Task: estimate the DFT-LDA result for HgCd3Se2STe (Cm).
Answer: energy of mixing from Cd3HgSe3Te and Cd3HgS3Te in the Cm structure 3.299 meV/atom

Q: What does MACE-MPA-0 (machine-learned potential) give for Ga2Co (P4/mmm) (-2% biaxial strain parallel to (110))?
A: The volume is 14.5 Å³ per atom.

Task: estimate the r2SCAN+rVV10 result for AuNbTi (P4/nmm) (under uniaxial strain of +1.6% in the [100] direction).
Answer: density of states within about 0.2 eV of the Fermi level 0.852 states/eV per atom, energy relative to the unstrained cell 1.615 meV/atom and uniaxial stress, positive in tension 2.049 GPa

Q: What does TPSSh give for AlGa2PAs2 (P3m1)?
A: The theoretical smallest direct gap is 1.795 eV.

Task: estimate the PET-OMat-S (machine-learned potential) result for Hg4STe3 (Cm).
Answer: shear modulus (Hill average) 13.09 GPa, Young's modulus (Hill average) 35.08 GPa, Poisson's ratio (Hill average) 0.340, longitudinal speed of sound in a polycrystal 2.703 km/s, transverse speed of sound in a polycrystal 1.332 km/s and elastic Debye temperature 137.1 K

Q: What does r2SCAN meta-GGA give for AlB2-type MgB2 (P6/mmm)?
A: The resistivity at 300 K is 6.5 μΩ cm.
In the lab, it shows a resistivity of 16 μΩ cm (single crystal, 270 K, approximate).

Q: What does HSE06 hybrid DFT give for Mo5W3 (P-4m2) (remark: doubtful: it includes the strain energy of another functional's geometry)?
A: The energy of formation is 0.00 eV per atom.

Q: What does DFT (PBEsol) give for Ir2TaB4 (Immm) (in the unit cell of TaCo2B4)?
A: The lowest optical phonon at the zone centre (negative if imaginary) is 139.0 cm⁻¹.

Task: estimate the r2SCAN meta-GGA result for ZrAl3-type InPd3 (+1% biaxial strain parallel to (100)).
Answer: lowest optical phonon at the zone centre (negative if imaginary) 92.79 cm⁻¹

Task: estimate the PBEsol+SOC result for GaPdLa2 (P4/mmm).
Answer: density of states within about 0.2 eV of the Fermi level 0.652 states/eV per atom and mean Fermi velocity 3.609 10⁵ m/s

Task: estimate the PET-OMAD-S (machine-learned potential) result for CaBa2SiO (C2/m).
Answer: shear modulus (Hill average) 27.21 GPa, Young's modulus (Hill average) 67.25 GPa, highest zone-centre vibration of the computed cell 332.0 cm⁻¹, energy of mixing from Ca3SiO and Ba3SiO in the Imma structure 51.01 meV/atom, Poisson's ratio (Hill average) 0.236 and longitudinal speed of sound in a polycrystal 4.199 km/s

Task: estimate the HSE06 hybrid DFT result for Co2NbMg (P4/mmm) (in the unit cell of MgNbPt2).
Answer: theoretical band gap 0.00 eV